Ru$_7$Ta (space group #187) by the Boltzmann equation for a metal (on r²SCAN's electron-phonon coupling, with PBEsol's spin-orbit correction) -> conduction-electron mean free path at 300 K calculated with r2SCAN plus any correction for spin-orbit interaction 3.5 nm, ρ$_{ph}$(300 K) from r2SCAN with any SOC correction 24.70 uOhm cm, r2SCAN resistivity of a square wire of width 8 nm at 300 K, including any spin-orbit correction 23.8 uOhm cm, Drude momentum relaxation time of electrons at 300 K in r2SCAN, with any spin-orbit coupling correction included 6.1 fs, ratio of the largest to the smallest principal resistivity 1.55, phonon-limited electrical resistivity at 300 K in the lowest-resistivity direction 18.87 uOhm cm
AlBe$_6$CuLi (space group #160) by phonons alone in r²SCAN, at 300 K -> conduction-electron mean free path at 300 K calculated with r2SCAN plus any correction for spin-orbit interaction 12.0 nm, phonon-limited electrical resistivity at 300 K 16.50 uOhm cm
Pd$_6$ZrSc (space group #194) by phonons alone in r²SCAN, at 300 K -> conduction-electron mean free path at 300 K calculated with r2SCAN plus any correction for spin-orbit interaction 35.4 nm, ρ$_{ph}$(300 K) from r2SCAN with any SOC correction 6.69 uOhm cm
Sc$_5$SiTe$_5$ (space group #12) by the Boltzmann equation for a metal (on r²SCAN's electron-phonon coupling, with PBEsol's spin-orbit correction) -> conduction-electron mean free path at 300 K calculated with r2SCAN plus any correction for spin-orbit interaction 10.0 nm, ρ$_{ph}$(300 K) from r2SCAN with any SOC correction 38.49 uOhm cm, r2SCAN resistivity of a square wire of width 8 nm at 300 K, including any spin-orbit correction 55.7 uOhm cm, Drude momentum relaxation time of electrons at 300 K in r2SCAN, with any spin-orbit coupling correction included 20.3 fs, r2SCAN electrical resistivity anisotropy ratio (max/min, including any SOC correction) 1.24, phonon-limited resistivity at 300 K along the most conductive direction (r2SCAN, with any spin-orbit correction) 34.52 uOhm cm